DFT results

Q: What does r²SCAN give for Ca3Mn2P2F4 (I4/mmm)?
A: The maximum local magnetic moment is 3.59 μB, the magnetisation μ_0M is 0.00 T and the ferromagnetic stabilization energy relative to the lowest competing magnetic order is -544 meV per magnetic atom.

Task: estimate the r²SCAN+rVV10 result for K2CuO2 (Immm).
Answer: maximum local magnetic moment 0.58 μB, magnetisation μ_0M 0.00 T and ferromagnetic stabilization energy relative to the lowest competing magnetic order -9.6 meV per magnetic atom

Task: estimate the r²SCAN result for AuSnF8 (Cc).
Answer: maximum local magnetic moment 0.40 μB, magnetisation μ_0M 0.00 T and ferromagnetic stabilization energy relative to the lowest competing magnetic order -2 meV per magnetic atom

Q: What does r²SCAN give for Ca2VO3Cl (P4/nmm)?
A: The maximum local magnetic moment is 1.36 μB, the magnetisation μ_0M is 0.00 T, the magnitude of the spin polarisation P at the Fermi energy is 0.0 % and the ferromagnetic stabilization energy relative to the lowest competing magnetic order is -4 meV per magnetic atom.